Simulation summary

Q: What does r2SCAN give for wolframite-type MgMoO4 in P2/c?
A: The net magnetic moment μ is 0.00 μB per atom.